* Na4Mn2O5 in Fddd, orthorhombic: r²SCAN + spin-orbit coupling Mn orbital moment for magnetization along the c axis -0.001 μ_B
* MnNi4Si in C2/m, monoclinic: r²SCAN + spin-orbit coupling Mn orbital magnetic moment (spin quantization axis along b) 0.017 μ_B, manganese orbital moment m_orb for the [0.48 0 1] spin direction 0.017 μ_B
* FeRh in R-3m, rhombohedral: r²SCAN + spin-orbit coupling Fe orbital moment for magnetization along the c axis 0.069 μ_B, orbital moment of Fe for a-axis magnetisation 0.051 μ_B
* Mn2TeSe3 in P-3m1: r²SCAN + spin-orbit coupling Te orbital moment for magnetization along the c axis 0.053 μ_B, Se orbital moment for magnetization along the c axis 0.018 μ_B, orbital moment of Te for a-axis magnetisation 0.040 μ_B, orbital moment of Se for a-axis magnetisation 0.012 μ_B
* Na2Cu2MnSe4 in C2/m, monoclinic: r²SCAN + spin-orbit coupling copper orbital moment m_orb for the [0.85 0 1] spin direction 0.007 μ_B, manganese orbital moment m_orb for the [0.85 0 1] spin direction 0.024 μ_B, Mn orbital magnetic moment (spin quantization axis along b) 0.016 μ_B
* Co2Ni2Rh in C2/m, monoclinic: r²SCAN + spin-orbit coupling Rh orbital magnetic moment (spin quantization axis along b) 0.059 μ_B, cobalt orbital moment m_orb for the [1 0 0.94] spin direction 0.087 μ_B, nickel orbital moment m_orb for the [1 0 0.94] spin direction 0.051 μ_B, rhodium orbital moment m_orb for the [1 0 0.94] spin direction 0.056 μ_B
* MnFeAl2 in P4/mmm, tetragonal: r²SCAN + spin-orbit coupling Mn orbital moment for magnetization along the c axis 0.020 μ_B, Fe orbital moment for magnetization along the c axis 0.047 μ_B, orbital moment of Mn for a-axis magnetisation 0.015 μ_B, orbital moment of Fe for a-axis magnetisation 0.047 μ_B
* HfFe6Sn6 in P6/mmm, hexagonal: r²SCAN + spin-orbit coupling orbital moment of Fe for a-axis magnetisation 0.086 μ_B
* MnP2O7 in P-1, triclinic: r²SCAN + spin-orbit coupling manganese orbital moment m_orb for the [0.13 1 0.35] spin direction -0.017 μ_B, manganese orbital moment m_orb for the [1 −0.09 0.03] spin direction -0.017 μ_B
* YMgCo2Ni2 in Imm2, orthorhombic: r²SCAN + spin-orbit coupling orbital moment of Y for a-axis magnetisation -0.013 μ_B, Y orbital magnetic moment (spin quantization axis along b) -0.005 μ_B, Co orbital magnetic moment (spin quantization axis along b) 0.072 μ_B, Ni orbital magnetic moment (spin quantization axis along b) 0.033 μ_B
* FeNi12Sb3 in P4/mmm, tetragonal: r²SCAN + spin-orbit coupling Fe orbital moment for magnetization along the c axis 0.052 μ_B, orbital moment of Fe for a-axis magnetisation 0.053 μ_B
* Sc2Co7 in C2/m: r²SCAN + spin-orbit coupling orbital moment μ_L of Sc with magnetisation parallel to [1 0 −4] -0.025 μ_B, Sc orbital magnetic moment (spin quantization axis along b) -0.016 μ_B
* Co2TiSn in P63/mmc: r²SCAN + spin-orbit coupling Ti orbital moment for magnetization along the c axis -0.016 μ_B
* CrNi6Al in P4/mmm, tetragonal: r²SCAN + spin-orbit coupling Cr orbital moment for magnetization along the c axis -0.005 μ_B, orbital moment of Cr for a-axis magnetisation -0.001 μ_B
* FePd6Sn in P4/mmm: r²SCAN + spin-orbit coupling Fe orbital moment for magnetization along the c axis 0.062 μ_B, orbital moment of Fe for a-axis magnetisation 0.062 μ_B
* Zr6VSb2 in P-62m: r²SCAN + spin-orbit coupling V orbital magnetic moment (spin quantization axis along b) -0.033 μ_B
* CrNi9Si2 in P4/mmm: r²SCAN + spin-orbit coupling Cr orbital moment for magnetization along the c axis -0.006 μ_B, orbital moment of Cr for a-axis magnetisation 0.001 μ_B
* Ti3NbMn2 in P4/mmm, tetragonal: r²SCAN + spin-orbit coupling Mn orbital moment for magnetization along the c axis 0.011 μ_B, orbital moment of Mn for a-axis magnetisation 0.013 μ_B
* Ti3V3Sb2 in R32, rhombohedral: r²SCAN + spin-orbit coupling titanium orbital moment m_orb for the [0.50 1 0.28] spin direction -0.002 μ_B, vanadium orbital moment m_orb for the [0.50 1 0.28] spin direction -0.013 μ_B, orbital moment of Ti for a-axis magnetisation -0.002 μ_B
* CaFePdAs2 in I-4m2, tetragonal: r²SCAN + spin-orbit coupling Fe orbital moment for magnetization along the c axis 0.056 μ_B, orbital moment μ_L of Fe with magnetisation parallel to [1 −1 0] 0.072 μ_B
* TiTa3Fe8 in R3m, rhombohedral: r²SCAN + spin-orbit coupling Ti orbital moment for magnetization along the c axis -0.045 μ_B, orbital moment of Ti for a-axis magnetisation -0.041 μ_B
* MnTaTe4 in P-3m1: r²SCAN + spin-orbit coupling Ta orbital moment for magnetization along the c axis -0.020 μ_B, orbital moment of Ta for a-axis magnetisation -0.018 μ_B
* Mo3Mn in Cmmm: r²SCAN + spin-orbit coupling Mn orbital moment for magnetization along the c axis 0.006 μ_B, orbital moment of Mn for a-axis magnetisation 0.012 μ_B
* V3Cr2Al2 in R-3m, rhombohedral: r²SCAN + spin-orbit coupling Cr orbital moment for magnetization along the c axis -0.009 μ_B, orbital moment of Cr for a-axis magnetisation -0.007 μ_B